Simulation summary

r2SCAN meta-GGA gives corundum-type V₂O₃ [R-3c] (P = 9 GPa) a lattice constant a of 4.917 Å, a lattice constant c of 13.90 Å, a density of 5.131 g/cm³, a mean distance to the nearest neighbour of 1.948 Å, a shortest distance from O to its first shell of neighbours of 1.948 Å and a longest distance from O to its first shell of neighbours of 2.047 Å. In the lab, V2O3 (corundum, R-3c) at ambient pressure shows a = 4.952, c = 14.005 Å (298 K) and a density of 4.87 g/cm³ (given as specific gravity).